{"formula": "HgCdPCl2", "sg": "C2/m, No. 12", "xc": "r2SCAN+rVV10", "E_f [eV atom⁻¹]": -0.84}
{"formula": "SrSO4", "sg": "P6422", "xc": "r²SCAN", "E_f [eV atom⁻¹]": -2.40, "experiment": "SrSO4 (celestite, Pnma): formation enthalpy -2.5102 eV/atom (298 K)"}
{"formula": "Ba2SrGe2", "sg": "C2/c, No. 15", "xc": "r²SCAN", "E_f [eV atom⁻¹]": -0.62}
{"formula": "Hg5N4", "sg": "C2/m, No. 12", "xc": "r2SCAN+rVV10", "E_f [eV atom⁻¹]": 0.12}
{"formula": "SrCu2P2", "sg": "I4/mmm, No. 139", "xc": "r²SCAN", "E_f [eV atom⁻¹]": -0.64}
{"formula": "C10H6F4O4", "sg": "P21/c, No. 14", "xc": "r2SCAN+rVV10", "E_f [eV atom⁻¹]": -0.65}
{"formula": "K3Tl2RhO6", "sg": "C2/m, No. 12", "xc": "r²SCAN", "E_f [eV atom⁻¹]": -1.22}
{"formula": "FeAlSi2", "sg": "Cmcm", "xc": "r²SCAN", "E_f [eV atom⁻¹]": -0.16}
{"formula": "Rh3Sn4", "sg": "C2/m, No. 12", "xc": "r²SCAN", "E_f [eV atom⁻¹]": -0.41}
{"formula": "RbMnNpBr6", "sg": "P-31c, No. 163", "xc": "r2SCAN+U+rVV10", "E_f [eV atom⁻¹]": -1.69}
{"formula": "Co3TeO8", "sg": "C2/c, No. 15", "xc": "r2SCAN+U+rVV10", "E_f [eV atom⁻¹]": -1.00}
{"formula": "LiPaSb2S6", "sg": "R3, No. 146", "xc": "r2SCAN+rVV10", "E_f [eV atom⁻¹]": -0.95}
{"formula": "K2Mg3SiAs4", "sg": "C222, No. 21", "xc": "r2SCAN+rVV10", "E_f [eV atom⁻¹]": -0.67}
{"formula": "C8H20Br2CoN4O4", "sg": "P21/c, No. 14", "xc": "r2SCAN+rVV10", "E_f [eV atom⁻¹]": -0.24}
{"formula": "La3Pd8Ga3", "sg": "C2/m, No. 12", "xc": "r²SCAN", "E_f [eV atom⁻¹]": -0.85}
{"formula": "Ti4C2BiAs", "sg": "P-6m2, No. 187", "xc": "r²SCAN", "E_f [eV atom⁻¹]": -0.81}
{"formula": "CaCeO2Te", "sg": "I4mm, No. 107", "xc": "r²SCAN", "E_f [eV atom⁻¹]": -2.98}
{"formula": "Re5Co2P12", "sg": "Pnnm, No. 58", "xc": "r²SCAN", "E_f [eV atom⁻¹]": -0.47}
{"formula": "Ag9In2Bi", "sg": "P4/mmm, No. 123", "xc": "r²SCAN", "E_f [eV atom⁻¹]": 0.00}
{"formula": "DyFe5P3", "sg": "Pnma, No. 62", "xc": "r²SCAN", "E_f [eV atom⁻¹]": -0.63}
{"formula": "Cs2PuTa3O12", "sg": "R-3m, No. 166", "xc": "r2SCAN+U", "E_f [eV atom⁻¹]": -2.86}
{"formula": "RbBeTiSe3", "sg": "P21/m, No. 11", "xc": "r2SCAN+rVV10", "E_f [eV atom⁻¹]": -1.27}
{"formula": "Rb3Au2TlSb2", "sg": "Pm, No. 6", "xc": "r2SCAN+rVV10", "E_f [eV atom⁻¹]": -0.43}
{"formula": "Hf3Ru4Al", "sg": "Pmmm, No. 47", "xc": "r²SCAN", "E_f [eV atom⁻¹]": -0.84}
{"formula": "Rb6Au2H3Br", "sg": "C2/m, No. 12", "xc": "r2SCAN+rVV10", "E_f [eV atom⁻¹]": -0.53}
{"formula": "dichromium trisulfide", "sg": "R-3c, No. 167", "xc": "r²SCAN", "E_f [eV atom⁻¹]": -1.04, "experiment": "Cr2S3 (phase not stated): formation enthalpy -432.3 kJ/mol (298.15 K)"}
{"formula": "PrIr2Ge2", "sg": "P4/nmm, No. 129", "xc": "r²SCAN", "E_f [eV atom⁻¹]": -0.84}
{"formula": "PdRuO4", "sg": "Cmmm, No. 65", "xc": "r²SCAN", "E_f [eV atom⁻¹]": -0.84}
{"formula": "La4IrTe2Se", "sg": "P2/m", "xc": "r2SCAN+rVV10", "E_f [eV atom⁻¹]": -1.69}
{"formula": "La4CuTe3", "sg": "P2/c, No. 13", "xc": "r2SCAN+rVV10", "E_f [eV atom⁻¹]": -1.37}
{"formula": "Y2Ir3CuAl4", "sg": "P-4m2, No. 115", "xc": "r²SCAN", "E_f [eV atom⁻¹]": -0.83}
{"formula": "Mg2Zn3Ga3", "sg": "Pmmm", "xc": "r²SCAN", "E_f [eV atom⁻¹]": -0.04}